DFT results

[r2SCAN+SOC] CuCo₂La₂ (Immm): La orbital moment for magnetization along the a axis = 0.004 Bohr magnetons, La orbital moment for magnetization along the c axis = -0.007 Bohr magnetons, Co orbital moment for magnetization along the c axis = 0.076 Bohr magnetons
[r2SCAN+rVV10 with HSE06 band edges] β-TeO₂ (Pbca), oxygen-site sulfur (S_{O}), site 8c at 0.21 0.08 0.67, in the growth that favours it most (remark: further charges may be stable): energy of formation for net charge +3 with the electron chemical potential at the VBM = -0.28 eV
[HSE06+SOC] CdCa₂P₂ (Cmc2₁): intrinsic thermopower at 900 K with a scattering rate proportional to the density of states = -106 uV/K
[HSE06+SOC] scrutinyite (PbO₂): intrinsic electrical conductivity in the a direction divided by the relaxation time at 300 K = 0.028 ×10¹⁸ per Ω m s, intrinsic electrical conductivity in the a direction divided by the relaxation time at 600 K = 0.80 ×10¹⁸ per Ω m s, intrinsic electrical conductivity in the a direction divided by the relaxation time at 900 K = 2.9 ×10¹⁸ per Ω m s, intrinsic σ/τ along b at 300 K = 0.028 ×10¹⁸ per Ω m s, intrinsic σ/τ along b at 600 K = 0.77 ×10¹⁸ per Ω m s, intrinsic σ/τ along b at 900 K = 2.8 ×10¹⁸ per Ω m s